Calculated properties

An O atom (bonded to O, and to 2 Hf of the surface) of intact adsorbed O3 on bare monoclinic HfO2(001) (coverage 0.95 per nm²) was studied in r2SCAN on r2SCAN+rVV10 geometries (remark: the surface is metastable, as it has a lower form; at best metastable, as a reacted form is lower; a bond of the surface opens), where its net Bader charge of the oxygen atom in the ground state equals -0.77 e.